Computed values

* Lu3CuO6 [P-1]: r2SCAN meta-GGA effective mass of electrons 1.67 m₀
* BaSn2O3 [C2/c]: DFT (PBEsol) ε∞ (isotropic average) 6.203, directionally averaged long-wavelength refractive index 2.491
* PdIr7Si4 [I-42m]: HSE06 hybrid DFT DOS within ~0.4 eV of EF 0.428 states/eV per atom, Voigt–Reuss–Hill shear modulus 71.61 GPa, isotropic Young's modulus in the Voigt–Reuss–Hill (VRH) scheme 197.3 GPa, elastic stiffness constant C11 509.8 GPa, elastic stiffness constant C12 149.4 GPa, elastic stiffness constant C13 145.4 GPa
* CsAgBr2 [R-3m]: HSE06 hybrid DFT calculated energy gap 3.6 eV